crystal  symmetry  system  lab value  functional  result
Ca2MoSeO8  I-4  under +1.8% shear between [110] and [001]  -  HSE06  calculated direct band gap 5.555 eV; E_strain 0.246 meV atom⁻¹; shear stress 0.631 GPa
Rb2O  R-3m  -  -  HSE06  calculated direct band gap 1.724 eV
MgV2O2F8  C2/m  -2% biaxial strain in the (001) plane  -  rev-vdW-DF2  calculated direct band gap 3.200 eV
ZnGa2S2TeSe  P1  uniaxial [001] strain of +0.8%  -  RS-DDH  calculated direct band gap 2.417 eV; median energy of optical transitions 6.004 eV
wolframite-type MgWO4  P2/c  -0.5% biaxial strain in the (001) plane  unstrained MgWO4 (wolframite, P2/c): band gap = 4.06 eV (direct, optical absorption)  M06-SX  calculated direct band gap 5.688 eV
Cd3Hg3S2Se4  P3m1  -  -  HSE06  calculated direct band gap 0.629 eV; directional harmonic mean hole mass ⟨1/m_h*⟩⁻¹ 0.193 m_e
Ga5Al3Se7S  P3m1  at 0.5 GPa  -  r2SCAN+D3(BJ)  calculated direct band gap 1.253 eV
Ge5S2SeTe2  I4mm  -  -  GW (G0W0@r2SCAN)  calculated direct band gap 0.729 eV; median energy of optical transitions 1.776 eV
Si2HCl5  P21/c  -  -  HSEsol  calculated direct band gap 5.963 eV; directional harmonic mean hole mass ⟨1/m_h*⟩⁻¹ 2.832 m_e
C16H22Br6F2Sb2Sn  P-1  -  -  vdW-DF2  calculated direct band gap 1.321 eV
HfZr2Pt4Bi4  I-42m  under +3.38% shear between [100] and [001]  -  revPBE0  calculated direct band gap 1.626 eV
KRbCd2Sb2Cl12  C2  at the lattice parameters of KRbCd2Ir2Cl12  -  HSE06  calculated direct band gap 4.211 eV